Computed values

compound & space group & system & method & remark & result \\
\hline
Be$_{2}$Nb$_{3}$ & P4/mbm & - & HSE06 hybrid DFT & not checked against measurements & ballistic-limit conductance per cross-sectional area, current crossing the (001) plane 0.860 ×10¹⁵ S/m²; ballistic-limit conductance per cross-sectional area, current crossing the (100) plane 0.707 ×10¹⁵ S/m²; ballistic-limit conductance per cross-sectional area, current crossing the (110) plane 0.646 ×10¹⁵ S/m²; ballistic-limit conductance per cross-sectional area, current crossing the (101) plane 0.843 ×10¹⁵ S/m²; ballistic-limit conductance per cross-sectional area, current crossing the (111) plane 0.820 ×10¹⁵ S/m²; orientation-averaged ballistic conductance per unit area 0.759 ×10¹⁵ S/m² \\
3C-SiC (F-43m) containing 1.8×10²¹ cm⁻³ of substitutional Ga_Si (3.7% of the Si sublattice) & - & periodic array of neutral dopants, at the undoped r2SCAN lattice & r2SCAN meta-GGA & the same calculation in HSE06 missed its lab check & SOC correction to m*$_{opt}$ for the undoped host with rigid bands filled to the same hole density 0.0 % \\
4-atom Ag cluster on the Cu(100) surface & - & lowest form found, unreacted with the surface & RPBE & the same calculation in r2SCAN+rVV10 missed its lab check & cluster binding energy per atom vs. separated adatoms on the surface (positive = bound) 0.12 eV; ΔE for detaching one adatom to infinite separation on the surface 0.15 eV; energy per atom relative to the bulk metal 0.00 eV; cohesive energy per atom of the adsorbed cluster, including its bonding to the surface, vs. free atoms (positive = bound) 2.01 eV; fragmentation energy into adsorbed clusters of 2 and 2 atoms 0.19 eV \\
Al & Fm$\bar{3}$m & suspended 0.45 nm diameter [111]-oriented nanowire, 7 atoms per repeat, 300 K, current along the wire & RPBE on rescaled r²SCAN geometries & not checked against measurements & ballistic quantum conductance at ΔE$_{F}$ = -0.2 eV 1.98 G₀; ballistic quantum conductance at ΔE$_{F}$ = -0.1 eV 2.00 G₀; ballistic quantum conductance at ΔE$_{F}$ = +0.1 eV 2.03 G₀; ballistic quantum conductance at ΔE$_{F}$ = +0.2 eV 2.53 G₀ \\
wurtzite AlN & P63mc & N on Al's site, net spin 1 μB at charge +3 and 0 μB at charge +2, in a metastable form at charge +2 & DD-r²SCAN & - & mass-weighted lattice relaxation ΔQ between the +3 and +2 charge states 1.31 amu^½ Å; maximum ionic displacement between the +3 and +2 charge states 0.14 Å \\
reaction RuO$_{4}$(g) → RuO$_{3}$(g) + O(g) & - & - & r²SCAN-D4//ωB97X-D3(BJ) & not checked against measurements & D_0 4.58 eV \\
polar orthorhombic (Pca21) Hf$_{0.5}$Zr$_{0.5}$O$_{2}$ with Si on 6.25% of the cation sites & - & (001) film at -2% biaxial strain, one quasi-random Hf15Zr15Si2O64 cell, uniform polarization reversal with oxygen crossing the cation planes, through Pbcm & HSE06 on r²SCAN+rVV10 geometries & - & calculated electronic band gap (at the transition state) 5.58 eV \\
dissociative ionization of gaseous W(CO)$_{3}$ to W(CO)$_{2}$⁺ + CO + 2e⁻ by electron impact & - & - & PBE0-D3(BJ)//ωB97X-D3(BJ) & not checked against measurements; a ground state's spin is unsure & thermodynamic threshold (T = 0 K) 10.34 eV \\
clean W(110) & - & reaction Hf(NEtMe)4 → C12H31HfN4* + H* (by C-H scission; Hf(NEtMe)4 = tetrakis(ethylmethylamido)hafnium) at a full inhibitor layer of butanethiol (bound by BuSH → C4H9* + S* + ½ H2; 2.7 per nm²), 1.48 nm² cell & optB88-vdW//r²SCAN+rVV10 & not checked against measurements; a product has no bond to the surface, and might desorb; the inhibitors move aside, over an unknown barrier & reaction energy to the adsorbed products, relative to the separated reactants -0.66 eV \\
the Si adatom on Si-terminated MnP-type NiSi(101) & - & top atoms shifted to the lowest form found in the cut's own cell & RPBE + transition-state theory with r²SCAN vibrations & the same calculation in r2SCAN missed its lab check on pure metals' adatoms; the barrier is too low for transition-state theory; this form of the face wouldn't be stable in equilibrium & base-10 logarithm of the defect diffusion coefficient (cm²/s) parallel to [010] at 300 °C -3.4 \\
HBr on Al/Sc-terminated Al$_{3}$Sc(111) & - & - & r²SCAN+rVV10//rev-vdW-DF2 & the same calculation in rev-vdW-DF2 missed its lab check; some starts fell apart, so it may be short-lived & adsorption energy E$_{ads}$ (negative = bound) -0.42 eV \\
fluorinated wurtzite ZnO(10$\bar{1}$0) with 11.9 F/nm² & - & reaction Zn(NMe2)* + F* + HNMe2(g) → Zn(NMe2)2* + HF(g) at a top Zn atom (originally bonded to 4 F and 1 O), 1.34 nm² cell & rev-vdW-DF2//r²SCAN+rVV10 & not checked against measurements; the last uptake includes an O atom's return to its site; the surface is metastable, as it has a lower form & ligand-uptake reaction energy 0.20 eV \\
bcc-Mo(111) + 1 F adatom/cell & - & 155 Å² surface cell & r²SCAN + Boltzmann transport & this method missed its lab check & non-specularity 1 − p of electron scattering (0 if specular) 0.959; Δρ·d per surface, thick-film limit 11.07 μΩ cm nm; diffuse scattering cross section per defect 0.3 Å²; defect-induced increase in the resistivity-thickness product, scaled to a defect density of 1 nm⁻² 0.04 μΩ cm nm \\
amorphous indium gallium zinc oxide with an atomic ratio of In:Ga:Zn = 1:3:6 & - & O atom (bonded to 1 Ga and 2 Zn; 2.67 Å from the defect) at interstitial H (charge -1; as H on metal; nearest metals Zn at 1.6 Å, Ga at 2.4 Å, Zn at 2.8 Å, Zn at 2.9 Å and Zn at 3.0 Å) & r2SCAN meta-GGA & not checked against measurements; a learned potential made the glass; usually not the lowest form at this charge; without the cell's charged background, about 0.2 eV higher per unit of positive charge; with the core hole its sign may differ & O 1s BE shift (initial state only) vs. mean O BE of the defect-free film 0.01 eV; O 1s binding energy shift in the initial-state approximation, relative to the same atom without the defect -0.05 eV \\
H$_{2}$* → 2 H* on Al/Rh-terminated RhAl(110) & - & - & r²SCAN+rVV10//rev-vdW-DF2 & the same calculation in rev-vdW-DF2 missed its lab check; it probably has a faster way to split & E$_{a}$ from the adsorbed reactant 0.00 eV; transition-state level on the energy profile, with the gas-phase reactant as zero -0.72 eV \\
amorphous oxide of In and Ga in the atomic ratio 1:5 & - & O atom (neighbours Ga at 1.89 Å (which has 3 O), Ga at 1.93 Å (5 O), Ga at 1.94 Å (4 O); 2.62 Å from the defect) at an O vacancy holding one H (charge 0; as H on metal; the missing O was bonded to 3 Ga; nearest metals Ga at 1.8 Å, Ga at 1.9 Å, Ga at 2.2 Å, Ga at 3.3 Å and In at 3.9 Å) & HSE06 on r²SCAN geometries & not checked against measurements; a learned potential made the glass; the structure isn't a minimum in HSE06; this form is never the stable one in HSE06 & isotropic hyperfine interaction constant of the ¹⁷O nucleus -92.0 MHz; ¹⁷O hyperfine coupling A$_{xx}$ (smallest-magnitude principal value) -82.0 MHz; intermediate-magnitude principal value of the ¹⁷O hyperfine tensor -83.0 MHz; ¹⁷O HFC tensor principal value of greatest magnitude -110 MHz \\